Calculated properties

| crystal | system | functional | remark | result |
|---|---|---|---|---|
| α-cristobalite SiO2(101) with 4.9 Cl per nm² | Al atom (in C2H6Al; bonded to 2 C, and to Cl of the surface) of reacted AlMe3 (split into C2H6AlCl (with Cl from the slab, with no bond to the surface) and CH3 (on Si)), coverage 0.61 per nm² | HSE06 ΔSCF on r2SCAN+rVV10 geometries | its lab check passed, but had no case like this; its calibration, in a metal, may not carry over; other products may be lower | binding energy Eb of the aluminum 2p3/2 level with respect to the vacuum level of the surface without adsorbates (calibrated to one measured line) 79.34 eV |
| ruthenium (0001) bearing a complete H adlayer in the fcc positions | Al atom (in a molecule with no bond to the surface; bonded to 3 C) of intact adsorbed AlEt3, coverage 0.99 per nm² | r2SCAN ΔSCF on r2SCAN+rVV10 geometries | its lab check passed, but had no case like this; its calibration, in a metal, may not carry over; a charge-transfer final state, so the main line may lie higher | Al 2p3/2 core-level binding energy (CLBE, Fermi-level reference, aligned to one measured peak) 72.17 eV |